Compound  Space group  Case  Functional  Remark  Result
Ba2SnBi2  P4/mbm  -  DFT (PBEsol)  -  density of states within about 0.4 eV of the Fermi level 0.487 states/eV per atom
tetragonal La2Rh4InSn3  #115  -  HSE06 hybrid DFT  -  density of states within about 0.4 eV of the Fermi level 0.551 states/eV per atom
In4P3Sb  P1  neutral In vacancy (site 1 of 4), 32-atom cell  evGW0@r2SCAN  doubtful  calculated widest gap near the Fermi level 0.283 eV; calculated gap between filled and empty levels 0.283 eV
tetragonal BaCa3Pd  #107  Pd-site Co, site fraction 1/5  r2SCAN meta-GGA  -  lattice constant a 5.789 Å; lattice constant c 11.68 Å; mean distance from the doped site to its 6 nearest neighbours 2.799 Å; change in volume per atom -1.917 %
(0 1 0)-oriented orthorhombic BaCaSi surface  #62  7.5 Å thick film  rMS-RPBEl  doubtful: it includes the strain energy of another functional's geometry  surface energy 0.6 J/m²
monoclinic CePd2Al2In6  #12  -  DFT (PBEsol)  -  net moment 0.1 μB per atom
orthorhombic Pb3CdS4  #44  -  r2SCAN+rVV10  -  lattice constant a 3.997 Å; lattice constant b 8.321 Å; lattice constant c 11.95 Å
tetragonal Mg4Pd5Au  #123  -  SG4  -  density of states within about 0.2 eV of the Fermi level 0.301 states/eV per atom
trigonal Mg6Rh2Pd  #164  -  DFT (PBEsol)  -  density of states within about 0.2 eV of the Fermi level 0.288 states/eV per atom; shear modulus (Hill average) 39.90 GPa; Young's modulus (Hill average) 102.9 GPa; elastic constant C11 153.1 GPa; elastic constant C12 64.10 GPa; elastic constant C13 35.71 GPa
orthorhombic ZnSe (zinc selenide)  #59  (0 1 0) facet, 12.3 Å thick film  r2SCAN meta-GGA  -  mean distance to the nearest neighbour 2.425 Å; distance between the film's outermost nuclei 10.37 Å; shortest distance between two atoms 2.389 Å
Na5AuBr3Cl  Cm  -  HSE06 hybrid DFT  -  calculated band gap 3.3 eV
IrAsTe  Pmn21  neutral Ir vacancy, 24-atom cell  DFT-LDA  -  calculated gap between filled and empty levels 0.000 eV
tetragonal RhIn6  #123  In-site Zn (site 1 of 3), with 8.33% zinc  DFT-LDA  -  density of states within about 0.4 eV of the Fermi level 0.387 states/eV per atom
rhombohedral Ag3Cu4  #166  -  r2SCAN meta-GGA  -  lattice constant a 2.740 Å; lattice constant c 45.68 Å
rhombohedral Mg2GaBiO6  #146  neutral missing Ga atom, 40-atom supercell, elemental reference states  HSE06 hybrid DFT  doubtful: it includes the strain energy of another functional's geometry  defect formation energy 10.1 eV
ScIrCoIn  F-43m  (110) surface, 4.4 Å film  DFT (PBEsol)  doubtful  density of states within about 0.2 eV of the Fermi level 1.097 states/eV per atom
WSb2S  C2/m  (010) surface, 7.9 Å film  r2SCAN+SOC  doubtful: it includes the strain energy of another functional's geometry  surface energy 0.9 J/m²
cubic Mg2VO4  #227  vanadium-site Ti, site fraction 1/4  HSE06 hybrid DFT  -  substitution energy -2.0 eV
orthorhombic AuIn3SnSb  #25  Sn-site Ga, site fraction 1/4  r2SCAN meta-GGA  -  density of states within about 0.4 eV of the Fermi level 0.423 states/eV per atom
orthorhombic In6NPSb4  #25  Sb-site Sn (site 1 of 2), site fraction 1/8  r2SCAN meta-GGA  -  lattice constant a 4.274 Å; lattice constant b 13.27 Å; lattice constant c 6.214 Å; mean distance from the doped site to its 4 nearest neighbours 2.794 Å; change in volume per atom -0.343 %
orthorhombic zinc silicon nitride  -  Si-site Au, site fraction 1/8  r2SCAN+rVV10  -  net spin moment of the cell 3 μB; largest spin moment on one atom 0.658 μB
tetragonal Ca2Ag5Zn2  #123  neutral missing Ag atom (next to 2 Zn), supercell of 36 atoms  N12  -  density of states within about 0.4 eV of the Fermi level 0.406 states/eV per atom
monoclinic Cs2U2O7 (cesium diuranate)  #12  neutral missing U atom, 33-atom supercell, elemental reference states  MACE-MPA-0+D3(BJ) (machine-learned potential)  -  defect formation energy 13.8 eV
orthorhombic Mg4MoW3N8  #44  -  SevenNet-0 (machine-learned potential)  -  volume 10 Å³ per atom
monoclinic BaCuBiSe3  #11  -  DFT (PBEsol)  -  bulk modulus 43 GPa
(1 0 0)-oriented tetragonal PdNiP surface  #129  14.3 Å thick film  HSE06 hybrid DFT  -  calculated band gap 0.0 eV
Ti4SiC2Sb  P-6m2  (11-20) surface, 4.7 Å film  DFT (PBEsol)  -  density of states within about 0.2 eV of the Fermi level 0.648 states/eV per atom
Sc3RhCu2  P-3m1  -  r2SCAN meta-GGA  -  density of states within about 0.4 eV of the Fermi level 0.637 states/eV per atom
(0 1 0)-oriented orthorhombic La2PtPd2 surface  #71  13.3 Å thick film  r2SCAN meta-GGA  -  work function 3.4 eV
cubic Ba2As  #225  -  WC  doubtful: it includes the strain energy of another functional's geometry  energy of formation -0.9 eV per atom
hexagonal SnZnTe2  #186  -  TM  doubtful: it includes the strain energy of another functional's geometry  energy of formation -0.2 eV per atom
(0 1 0)-oriented monoclinic Ca2RuSi2 surface  #12  6.4 Å thick film  r2SCAN meta-GGA  -  mean distance to the nearest neighbour 2.581 Å; distance between the film's outermost nuclei 4.974 Å; shortest distance between two atoms 2.263 Å